Simulation summary

With r2SCAN, we obtain for the (100) surface plane of Zr7P4 in #12 (top layer Zr, then Zr and ZrP) an isotropic surface stress f (tensile positive) of 2.9 N/m. Calculations on the (20-1) surface plane of Y2Cr2Si2C in #12 (top layer half a layer of C, then Y) with r2SCAN yield an isotropic surface stress f (tensile positive) of 0.1 N/m. With r2SCAN, we obtain for the (100) surface plane of TaNbC in #12 (top layer TaNb, then 2 C) an isotropic surface stress f (tensile positive) of 2.5 N/m. With r2SCAN, we obtain for the (0001) surface of Sc5Si3 in P63/mcm (ending in half a plane of Sc over Sc3Si3) an isotropic surface stress f (tensile positive) of 0.0 N/m. With r2SCAN, we obtain for the (0001) surface plane of Li3As in #194 (top layer Li, then LiAs) an isotropic surface stress f (tensile positive) of 0.6 N/m. With r2SCAN, we obtain for the (001) surface plane of Fe2As in #129 (top layer FeAs, then 2 Fe) an isotropic surface stress f (tensile positive) of 1.6 N/m. Calculations on the (100) surface plane of linnaeite (Co3S4) (top layer half a layer of Co, then 2 S) with r2SCAN yield an isotropic surface stress f (tensile positive) of -0.4 N/m. With r2SCAN, we obtain for the (100) surface plane of Ca2Bi2O5 in #2 (top layer Bi, then O) an isotropic surface stress f (tensile positive) of 0.5 N/m. Calculations on the (31-1) surface plane of Ca2ScTaN4 in #10 (top layer Ca2ScTaN4, then Ca2ScTaN4) with r2SCAN yield an isotropic surface stress f (tensile positive) of 0.0 N/m. With r2SCAN, we obtain for the (011) surface plane of YCo3P2 in #59 (top layer CoP, then Co) an isotropic surface stress f (tensile positive) of 1.6 N/m. With r2SCAN, we obtain for the (01-12) surface of Pt4B in R-3m (ending in 2 Pt over Pt2B) an isotropic surface stress f (tensile positive) of 2.7 N/m. With r2SCAN, we obtain for the (001) surface plane of LaCo2AsN in #63 (top layer half a layer of LaAs, then Co) an isotropic surface stress f (tensile positive) of 0.5 N/m.